{"formula": "amorphous In-Ga oxide (In:Ga = 1:2)", "case": "O atom (of a hydroxyl; neighbours Ga at 1.85 Å (which has 4 O), In at 2.15 Å (6 O); H at 0.974 Å; 0.97 Å from the defect) at interstitial H (charge +1; as a hydroxyl; nearest metals Ga at 2.4 Å, In at 2.6 Å, In at 2.7 Å, In at 3.0 Å and Ga at 3.1 Å)", "xc": "DFT-r2SCAN", "remark": "such values missed their lab check; a learned potential made the glass; the sign means little, as η is near 1", "¹⁷O quadrupolar coupling constant C_Q [MHz]": 7.05, "asymmetry parameter η of the electric field gradient tensor": 0.94}
{"formula": "amorphous ternary oxide containing indium and gallium in a mole ratio of 1 to 1", "case": "Ga atom (bonded to 4 O; 3.98 Å from the defect) at an O vacancy (charge +2; the missing O was bonded to 1 In and 2 Ga; nearest metals Ga at 2.2 Å, Ga at 2.3 Å, In at 2.5 Å, Ga at 2.8 Å and Ga at 3.6 Å)", "xc": "LAK on r2SCAN geometries", "remark": "such values missed their lab check; a learned potential made the glass", "⁷¹Ga C_Q [MHz]": 8.4}
{"formula": "aminated monoclinic HfO2(001), with 3.8 bridging NH2 and 3.8 bridging OH per nm²", "case": "Cl atom (bonded to Hf of the surface; accepting an H bond from N, accepting an H bond from O) of reacted HCl (split into Cl (on Hf) and H (on O)), coverage 0.95 per nm²", "xc": "HSE06 ΔSCF on r2SCAN+rVV10 geometries", "remark": "its lab check passed, but had no case like this; the surface is metastable, as it has a lower form; other products may be lower", "Cl 2p3/2 core-level binding energy (CLBE, from the surface's pre-adsorption vacuum level, aligned to one measured peak) [eV]": 202.26}
{"formula": "SiC", "sg": "F-43m", "case": "Ti on Si's site at the C core of the 90° Shockley partial, Burgers vector 1/6⟨112⟩, line along ⟨110⟩, glide plane (111), core structure: glide set, with the double-period reconstruction, one defect per 12.3 Å of line", "xc": "HSE06 on r2SCAN geometries", "remark": "the same calculation in r2SCAN missed its lab check in Si", "E_b to the dislocation (E_b > 0 attractive), E_F − E_VBM = 0.55 eV [eV]": 0.84, "E_b to the dislocation (E_b > 0 attractive), E_F − E_VBM = 2.23 eV [eV]": 0.84}
{"formula": "Ni(CH2CHCH2)2 adsorbate on the NiSi(111) slab with mixed Ni–Si termination and a pre-existing H adlayer of 2.6 atoms/nm²", "case": "slab area 1.16 × 10⁻¹⁴ cm² per cell", "xc": "rev-vdW-DF2", "remark": "the layer rearranges into a higher form than its reference, and a lower one may exist", "d(Ni_ads–Si_surf), shortest [Å]": 2.18, "d(C_ads–Si_surf), shortest [Å]": 1.93, "longest Ni–C bond in the adsorbed species [Å]": 2.29, "d_max(C-C) within the adsorbate [Å]": 1.50}
{"formula": "amorphous In-Ga-Zn-O (In:Ga:Zn = 10:1:1)", "case": "O atom (bonded to 3 In; 3.44 Å from the defect) at an O vacancy (charge 0; the missing O was bonded to 4 In; nearest metals In at 1.8 Å, In at 2.0 Å, In at 2.4 Å, In at 2.7 Å and In at 3.9 Å)", "xc": "LAK on r2SCAN geometries", "remark": "such values missed their lab check; a learned potential made the glass", "¹⁷O quadrupolar coupling constant C_Q [MHz]": 3.49}
{"formula": "amorphous ternary oxide containing gallium and zinc in a mole ratio of 1 to 5", "case": "O atom (neighbours Ga at 1.87 Å (which has 4 O), Zn at 1.96 Å (4 O), Zn at 1.99 Å (4 O), Ga at 2.21 Å (5 O)), pristine, quenched model 6, 1 eV broadening, energies calibrated against the measured ZnO peak", "xc": "LAK with a full core hole on r2SCAN geometries", "remark": "such values missed their lab check; a learned potential made the glass", "rising-edge energy at 0.25 Mb in the O K-edge absorption spectrum [eV]": 532.33, "spectral centroid E_c of the oxygen K-edge absorption in the range 528 to 548 eV [eV]": 538.55, "location of the 1st of 3 maxima in the O K-edge absorption cross-section [eV]": 535.6, "energy of the 2nd of 3 maxima in the oxygen K-edge X-ray absorption spectrum [eV]": 540.8, "O K-edge XANES peak position (peak 3 of 3) [eV]": 546.4}
{"formula": "capture of a free electron by vapor-phase AsCl2(NiPr2) with dissociation to AsCl2⁻ + NiPr2", "xc": "B2GP-PLYP-D3(BJ)//ωB97X-D3(BJ)", "remark": "not checked against measurements; a ground state's spin is unsure", "thermochemical threshold at 0 K [eV]": 0.90}